DFT results

triclinic WScSr2O6 [P-1, #2] | r2SCAN+U | magnetic moment per atom: 0.0 μ_B/atom
monoclinic CuPt3Pd4 [C2/m, #12] | r2SCAN | magnetic moment per atom: 0.3 μ_B/atom
monoclinic Pu2CrK3S6 [C2/m, #12] | r2SCAN | magnetic moment per atom: 1.1 μ_B/atom
triclinic FeTl2F6 [P-1, #2] | r2SCAN+U | magnetic moment per atom: 0.5 μ_B/atom
tetragonal GaGeV8S16 [P-4m2, #115] | r2SCAN | magnetic moment per atom: 0.2 μ_B/atom
tetragonal CuPd14Mn [P4/mmm, #123] | r2SCAN | magnetic moment per atom: 0.5 μ_B/atom
LiCuScF6 [P42nm] | r2SCAN | magnetic moment per atom: 0.0 μ_B/atom
monoclinic CoMn3B4 [Pm, #6] | r2SCAN | magnetic moment per atom: 0.8 μ_B/atom
monoclinic In2PtSr8 [C2/m, #12] | r2SCAN | magnetic moment per atom: 0.1 μ_B/atom
tetragonal Ir9NiW2 [P4/mmm, #123] | r2SCAN | magnetic moment per atom: 0.0 μ_B/atom
LaGd2Mg3CdIn2 [Amm2] | r2SCAN | magnetic moment per atom: 0.0 μ_B/atom
KCeBr4 [C2/m] | r2SCAN+rVV10 | magnetic moment per atom: 0.2 μ_B/atom